Simulation summary

According to PBEsol, MgCa$_2$Te$_3$ in P-3m1 has a Debye temperature derived from elastic moduli of 254.1 K.
According to PBEsol, AlWNbTi in P4mm has a Debye temperature derived from elastic moduli of 381.7 K.
According to PBEsol, IrNaS$_2$ in R3m has a Debye temperature derived from elastic moduli of 265.9 K.
According to rVV10, Cd4SbAs3Br4 in Cm has a Debye temperature derived from elastic moduli of 159.2 K.
According to PBEsol, Sn$_2$YCa in P4/mmm has a Debye temperature derived from elastic moduli of 239.8 K.
According to PBEsol, Sr$_2$BaO$_3$ in Immm has a Debye temperature derived from elastic moduli of 378.9 K.
At the PBEsol level, monoclinic V$_6$C$_5$ in C2/m shows a Debye temperature derived from elastic moduli of 886.5 K.
According to PBEsol, ZrTaRu2 in P4/mmm has a Debye temperature derived from elastic moduli of 313.7 K.